When C8H20I4N2Pb (P21/c) is calculated with r2SCAN+rVV10 shifted to the HSE06 gap, the refractive index n at 589 nm for polarisation normal to (100) is 2.02, the n_b(589 nm) is 2.15 and the n_c(589 nm) is 2.16.
When Tl3Pb2TaS6 (C2/m) is calculated with r2SCAN+rVV10, the cell volume per atom is 25.5 Å3/atom.
When C12H12N6O8 (P21/c, no. 14) is calculated with DFT-HSE06, the calculated E_g^dir is 3.53 eV and the calculated band gap with SOC is 3.49 eV.
When SrNiBi3 (Pmn21, no. 31) is calculated with r2SCAN+rVV10, the real part ε_1 of the complex permittivity for 633 nm light is -4.8 and the ε_2 at 633 nm is 21.
We ran DFT-r2SCAN on Sc2PtAu (P4/mmm, no. 123) and found that its position of the reflectivity dip is 460 nm and its R at the reflectance dip is 17 %.
When Ir2B (P63/mmc, no. 194) is calculated with DFT-r2SCAN, the ΔH_f is -0.15 eV per atom.
When ScZrZn (Cmcm, no. 63) is calculated with DFT-r2SCAN, the cell volume per atom is 20.4 Å3/atom.
When LiSr3As2H (Pnma, no. 62) is calculated with DFT-HSE06, the calculated energy band gap is 2.13 eV.